{"formula": "(0001)-oriented wurtzite ZnO between short-circuited niobium-terminated NbN(111) electrodes", "case": "8 cation planes thick, rock-salt NbN strained to fit the film, single domain", "xc": "r2SCAN+rVV10", "remark": "not checked against measurements; an interface reacted", "out-of-plane strain in the film's middle (relative to the bulk at the same in-plane lattice) [%]": 0.3}
{"formula": "short-circuited thin-film capacitor of (001)-oriented P4mm BaTiO₃ contacted by the SrO planes of two SrRuO₃(001) electrodes", "case": "25 cation planes thick, ending in TiO2, cubic perovskite SrRuO3 strained to fit the film, abrupt single-domain model", "xc": "r2SCAN+rVV10", "remark": "not checked against measurements", "out-of-plane strain in the film's middle (relative to the bulk at the same in-plane lattice) [%]": -0.6, "mean out-of-plane polar cation-anion offset in the bulk [Å]": 0.14}
{"formula": "short-circuited Cu/PbTiO₃/Cu heterostructure (tetragonal P4mm film, all layers (001)-oriented)", "case": "17 cation planes thick, ending in PbO, fcc Cu strained to fit the film, abrupt single-domain model", "xc": "r2SCAN+rVV10", "remark": "not checked against measurements; the electrode is strained by up to 8.7%", "out-of-plane strain in the film's middle (relative to the bulk at the same in-plane lattice) [%]": -1.7}
{"formula": "short-circuited thin-film capacitor of (001)-oriented P4mm PbZr₀.₅Ti₀.₅O₃ contacted by the SrO planes of two SrIrO₃(001) electrodes", "case": "17 cation planes thick, ending in (Zr,Ti)O2, ordered alloy, cubic perovskite SrIrO3 strained to fit the film, abrupt single-domain model", "xc": "r2SCAN+rVV10", "remark": "not checked against measurements", "out-of-plane strain in the film's middle (relative to the bulk at the same in-plane lattice) [%]": -1.4, "mean out-of-plane polar cation-anion offset in the bulk [Å]": 0.42}
{"formula": "thin-film Al₀.₆₇Sc₀.₃₃N(0001) capacitor (wurtzite phase, RuO₂-terminated SrRuO₃(001) electrodes, short-circuited)", "case": "8 cation planes thick, ordered alloy with zigzag chains of the rarer cation, cubic perovskite SrRuO3 strained to fit the film, single domain", "xc": "r2SCAN+rVV10", "remark": "not checked against measurements; the electrode is strained by up to 6.2%; an electrode reconstructed; an interface reacted", "out-of-plane strain in the film's middle (relative to the bulk at the same in-plane lattice) [%]": -1.0}
{"formula": "a shorted capacitor of polar (Pca21) ZrO2 (001) between Zr-ended ZrN(111) electrodes", "case": "8 cation planes thick, rock-salt ZrN strained to fit the film, abrupt single-domain model, polarization counted from cubic fluorite", "xc": "r2SCAN+rVV10", "remark": "not checked against measurements; the electrode is strained by up to 6.2%", "out-of-plane strain in the film's middle (relative to the bulk at the same in-plane lattice) [%]": 0.2}
{"formula": "short-circuited capacitor of tetragonal P4mm KNbO₃(001) with TiC(001) electrodes", "case": "17 cation planes thick, ending in NbO2, rock-salt TiC strained to fit the film, abrupt single-domain model", "xc": "r2SCAN+rVV10", "remark": "not checked against measurements; the electrode is strained by up to 8.1%", "out-of-plane strain in the film's middle (relative to the bulk at the same in-plane lattice) [%]": -0.5}
{"formula": "a shorted capacitor of tetragonal (P4mm) PbTiO3 (001) between RuO2-ended SrRuO3(001) electrodes", "case": "13 cation planes thick, ending in PbO, cubic perovskite SrRuO3 strained to fit the film, abrupt single-domain model", "xc": "r2SCAN+rVV10", "remark": "not checked against measurements", "out-of-plane strain in the film's middle (relative to the bulk at the same in-plane lattice) [%]": -3.4, "mean out-of-plane polar cation-anion offset in the bulk [Å]": 0.41}
{"formula": "a shorted capacitor of tetragonal (P4mm) KNbO3 (001) between Rh-ended RhAl(001) electrodes", "case": "17 cation planes thick, ending in NbO2, CsCl-type RhAl strained to fit the film, abrupt single-domain model", "xc": "r2SCAN+rVV10", "remark": "not checked against measurements; the electrode is strained by up to 5.6%", "out-of-plane strain in the film's middle (relative to the bulk at the same in-plane lattice) [%]": -0.5}
{"formula": "short-circuited thin-film capacitor of (001)-oriented P4mm KNbO₃ contacted by the MoO₂ planes of two SrMoO₃(001) electrodes", "case": "17 cation planes thick, ending in KO, cubic perovskite SrMoO3 strained to fit the film, abrupt single-domain model", "xc": "r2SCAN+rVV10", "remark": "not checked against measurements", "out-of-plane strain in the film's middle (relative to the bulk at the same in-plane lattice) [%]": -0.5, "mean out-of-plane polar cation-anion offset in the bulk [Å]": 0.14}
{"formula": "CoAl(001)/BaTiO₃(001)/CoAl(001) capacitor (P4mm film, Co-terminated electrodes) under short-circuit boundary conditions", "case": "17 cation planes thick, ending in BaO, CsCl-type CoAl strained to fit the film, abrupt single-domain model", "xc": "r2SCAN+rVV10", "remark": "not checked against measurements", "out-of-plane strain in the film's middle (relative to the bulk at the same in-plane lattice) [%]": -0.7, "mean out-of-plane polar cation-anion offset in the bulk [Å]": 0.14}
{"formula": "short-circuited capacitor of tetragonal P4mm BaTiO₃(001) with TiN(001) electrodes", "case": "17 cation planes thick, ending in TiO2, rock-salt TiN strained to fit the film, abrupt single-domain model", "xc": "r2SCAN+rVV10", "remark": "not checked against measurements; the electrode is strained by up to 6.1%", "out-of-plane strain in the film's middle (relative to the bulk at the same in-plane lattice) [%]": -0.6}
{"formula": "(0001)-oriented wurtzite GaN between short-circuited silicon-terminated CoSi₂(111) electrodes", "case": "8 cation planes thick, fluorite-type CoSi2 strained to fit the film, abrupt single-domain model", "xc": "r2SCAN+rVV10", "remark": "not checked against measurements; an electrode reconstructed", "out-of-plane strain in the film's middle (relative to the bulk at the same in-plane lattice) [%]": 0.0}
{"formula": "a shorted capacitor of tetragonal (P4mm) KNbO3 (001) between SrO-ended SrNbO3(001) electrodes", "case": "17 cation planes thick, ending in NbO2, cubic perovskite SrNbO3 strained to fit the film, abrupt single-domain model", "xc": "r2SCAN+rVV10", "remark": "not checked against measurements", "out-of-plane strain in the film's middle (relative to the bulk at the same in-plane lattice) [%]": -0.8, "mean out-of-plane polar cation-anion offset in the bulk [Å]": 0.14}
{"formula": "short-circuited LaNiO₃(001)/Hf₀.₅Zr₀.₅O₂(001)/LaNiO₃(001) capacitor with a polar Pca2_1 film and NiO₂-terminated electrodes", "case": "8 cation planes thick, ordered alloy, cubic perovskite LaNiO3 strained to fit the film, abrupt single-domain model, polarization counted from cubic fluorite", "xc": "r2SCAN+rVV10", "remark": "not checked against measurements; the electrode is strained by up to 6.2%; an electrode reconstructed", "out-of-plane strain in the film's middle (relative to the bulk at the same in-plane lattice) [%]": 0.0}
{"formula": "IrAl(001)/BaTiO₃(001)/IrAl(001) capacitor (P4mm film, Ir-terminated electrodes) under short-circuit boundary conditions", "case": "16 cation planes thick, ending in TiO2 below and BaO above, CsCl-type IrAl strained to fit the film, abrupt single-domain model, polarized away from the top interface", "xc": "r2SCAN+rVV10", "remark": "not checked against measurements; the electrode is strained by up to 6.2%", "out-of-plane strain in the film's middle (relative to the bulk at the same in-plane lattice) [%]": -0.1}
{"formula": "CoAl(001)/KNbO₃(001)/CoAl(001) capacitor (P4mm film, Co-terminated electrodes) under short-circuit boundary conditions", "case": "17 cation planes thick, ending in KO, CsCl-type CoAl strained to fit the film, abrupt single-domain model", "xc": "r2SCAN+rVV10", "remark": "not checked against measurements", "out-of-plane strain in the film's middle (relative to the bulk at the same in-plane lattice) [%]": -0.9, "mean out-of-plane polar cation-anion offset in the bulk [Å]": 0.14}
{"formula": "a shorted capacitor of wurtzite Zn0.67Mg0.33O (0001) between Al(111) electrodes", "case": "8 cation planes thick, ordered alloy with zigzag chains of the rarer cation, fcc Al strained to fit the film, single domain", "xc": "r2SCAN+rVV10", "remark": "not checked against measurements; an electrode reconstructed; an interface reacted", "out-of-plane strain in the film's middle (relative to the bulk at the same in-plane lattice) [%]": 0.1}